Computed values

Calculations on SiH$_{2}$Br$_{2}$(ads) → SiH$_{2}$Br(ads) + Br(ads) on HfSi(210) (Si termination, b < c < a setting) with rev-vdW-DF2 (remark: this method missed its lab check; it probably has a faster way to split) yield an activation barrier from the adsorbed reactant of 0.25 eV and an energy of the transition state relative to the gas-phase reactant of -1.79 eV. With transition-state theory on HSE06-D3(BJ)//r²SCAN+rVV10 with a CCSD(T) cluster correction, we obtain for the reaction O-GeH3* + NH3 → O-GeH2(NH2)* + H2 (co-reactant's ligand exchange; following O-H* + Ge2H6 → O-GeH3* + GeH4; the grafted Ge is bonded to one O of the surface; GeH3 = germyl) on (101) surface of α-cristobalite SiO$_{2}$ with 4.9 Q³ silanols per nm² (1.63 nm² cell) (remark: r2SCAN+rVV10 missed its lab check on barriers) a log10 of the rate of crossing the barrier in s⁻¹ (from the gas at 1 Torr, per free site, 100 °C) of -17.6, a log10 of the rate of crossing the barrier in s⁻¹ (from the gas at 1 Torr, per free site, 200 °C) of -13.8, a log10 of the rate of crossing the barrier in s⁻¹ (from the gas at 1 Torr, per free site, 300 °C) of -11.3, a log10 of the rate of crossing the barrier in s⁻¹ (from the gas at 1 Torr, per free site, 400 °C) of -9.6, a log10 of the rate constant of crossing the barrier in s⁻¹ (from the adsorbed state, 100 °C) of -15.4 and a log10 of the rate constant of crossing the barrier in s⁻¹ (from the adsorbed state, 200 °C) of -10.0. With r²SCAN molecular dynamics, we obtain for a primary knock-on boron atom in boron nitride (space group No. 216) (bonded to 4 N, 184-atom cell at 0 K, kicked along [-1 0.15 0.55], 46° from pointing at a bonded neighbour, on a line that passes 0.7 Å from the N atom 2.9 Å ahead, one trajectory after a recoil of 97.2 eV) a kinetic energy of the struck atom (at 23.05 fs) of 1.72 eV, a kinetic energy of the struck atom (at 34.42 fs) of 0.65 eV, a kinetic energy of the struck atom (at 51.45 fs) of 0.84 eV, a kinetic energy of the struck atom (at 76.62 fs) of 0.06 eV, a kinetic energy of the struck atom (at 114.61 fs) of 0.66 eV and a kinetic energy of the struck atom (at 172.57 fs) of 0.78 eV. With RPBE molecular dynamics, we obtain for one impact of a neutral 25 eV Ar atom on Si(100)-(2×1), with one H on each dimer atom, after adding 2.5 HCl per nm² (incident along the normal, on a line that passes 0.89 Å from H 0.8 Å below the top and 0.40 Å from Si 2.1 Å below the top, slab at 0 K) (remark: not checked against measurements; one trajectory, not a mean) a number of the slab's bonds left broken (between the atoms that remain, after relaxing) of 7 and a number of new bonds in the slab (between the atoms that remain, after relaxing) of 8. Calculations on an O atom (neighbours Ga at 1.84 Å (which has 3 O), In at 2.09 Å (5 O), In at 2.13 Å (6 O); 3.39 Å from the defect) at an O vacancy holding one H (charge -1; as H on metal; the missing O was bonded to 2 In and 2 Ga; nearest metals In at 1.9 Å, Ga at 1.9 Å, Ga at 2.1 Å, In at 2.6 Å and Ga at 3.5 Å) in indium gallium oxide (amorphous, 2 In per 1 Ga) with HSE06 on r²SCAN geometries (remark: such values missed their lab check; a learned potential made the glass; metals trap two of the electrons, and in HSE06 such forms are almost never as stable as charge +1) yield a quadrupole coupling C_Q of ¹⁷O of 4.67 MHz and a field-gradient asymmetry η of 0.08. Calculations on a carbon atom occupying an arsenic lattice site next to antisite gallium on the arsenic sublattice ($\mathrm{C_{As}}$–$\mathrm{Ga_{As}}$) in zinc-blende gallium(III) arsenide (charge 0, spin 1/2, about Cs symmetry, nucleus: Ga with 3 As at 2.41 to 2.48 Å and 1 Ga at 2.52 Å, 2.52 Å from the atom with the most spin, mean of 2 alike) with DD-PBE0 on HSE06 geometries (remark: probably depends on the cell's size; the isotropic part lacks core polarization) yield an isotropic ⁶⁹Ga hyperfine coupling a of 150 MHz and an axial ⁶⁹Ga hyperfine coupling b (A∥ = a + 2b) of 37.6 MHz. With PBE0-D3(BJ)//ωB97X-D3(BJ), we obtain for the product complex of the gas-phase protolysis Rh(C2H4)2Cp + CH3SH → Rh(C2H4)2(CH3S) + CpH (singlet) (remark: not checked against measurements) an enthalpy at 298 K relative to the separated reactants of 45.9 kJ/mol. Calculations on Ca on Y's site in cubic Y2O3 (space group Ia-3) (on the 8a site with 6 O neighbours at a mean 2.28 Å) with HSE06 (remark: the host's gap may be too narrow; not checked against measurements) yield a transition level above valence band (+1/-1) of 0.83 eV and a transition level below conduction band (+1/-1) of 4.83 eV. Calculations on a Zn atom (bonded to 4 O; 3.90 Å from the defect) at two interstitial H from a split H2 (charge 0; as one H on metal and a hydroxyl; the metals nearest to either H are Zn at 1.7 Å, Zn at 1.8 Å, Zn at 2.2 Å, In at 2.6 Å and In at 2.8 Å) in a-In–Ga–Zn–O with cation ratio In:Ga:Zn = 2:1:3 with HSE06 on r²SCAN geometries (remark: such values missed their lab check; a learned potential made the glass) yield a quadrupole coupling C_Q of ⁶⁷Zn of 24.6 MHz. With r²SCAN+rVV10 on r²SCAN geometries, we obtain for an extra Ir atom in amorphous AlN (charge +2, Fermi level at mid-gap, mean over cells' lowest sites) (remark: not checked against measurements; a learned potential made the glass; charge or spin leaves the guest in some cells) a solution energy (against bulk Ir) of 4.05 eV and a solution energy (against a free Ir atom) of -3.52 eV. With r²SCAN+rVV10, we obtain for initially bare Ag(111), after adsorbing 6.9 O per nm² (0.86 nm² cell) (remark: a rebuilt layer, which a real surface needn't reach; from a provisional projection) a mean O-Ag ICOHP (added O bonded to 4 Ag, with at least one of those over 0.6 Å above it) of -1.85 eV and a mean O-Ag bond order ICOBI (added O bonded to 4 Ag, with at least one of those over 0.6 Å above it) of 0.29. With optB88-vdW//rev-vdW-DF2, we obtain for the reaction HCOOH* → CHOH* + O* on Mo(110) precovered with 5.3 I per nm² (1.12 nm² cell) (remark: the same calculation in rev-vdW-DF2 missed its lab check on clean surfaces' barriers) an activation barrier from the adsorbed reactant of 0.15 eV, a reverse activation barrier from the separately adsorbed products of 1.11 eV and an energy of the transition state less that on the clean surface, both relative to the gas of 0.70 eV.